| Compound | Symmetry | Functional | Result |
|---|---|---|---|
| tetragonal Ca$_{12}$Si$_3$O$_{20}$H$_4$ | P$\bar{4}$2$_1$c | PBEsol | mass density 3.18 g/cc |
| Ta7MoN8 | P-6m2 | PBEsol | mass density 14.53 g/cc; formation energy with respect to competing phases 18 meV/atom; density of states at the Fermi level 0.14 per eV per atom |
| Pd5Te | C2/m | r2SCAN | mass density 11.25 g/cc; formation energy with respect to competing phases -16 meV/atom; atomisation energy per atom 4.00 eV atom⁻¹; density of states at the Fermi level 0.52 per eV per atom |
| tetragonal TiMn$_2$N$_3$ | P4/mmm | r2SCAN | mass density 5.90 g/cc; formation energy with respect to competing phases 11 meV/atom; atomisation energy per atom 5.28 eV atom⁻¹; density of states at the Fermi level 0.32 per eV per atom |
| orthorhombic Ti$_{11}$NiO$_{24}$ | Immm | r2SCAN+U | mass density 4.34 g/cc; formation energy with respect to competing phases 43 meV/atom |
| 2H-BaNiO3 | P63/mmc | r2SCAN+U | mass density 6.13 g/cc; formation energy with respect to competing phases -70 meV/atom |
| triclinic BiTlCs$_2$S$_3$ | P$\bar{1}$ | r2SCAN+rVV10 | mass density 5.14 g/cc; formation energy with respect to competing phases 63 meV/atom; atomisation energy per atom 3.12 eV atom⁻¹ |
| orthorhombic CuFe$_2$ | Fmmm | r2SCAN | mass density 8.29 g/cc; formation energy with respect to competing phases 35 meV/atom; atomisation energy per atom 4.37 eV atom⁻¹; density of states at the Fermi level 0.60 per eV per atom |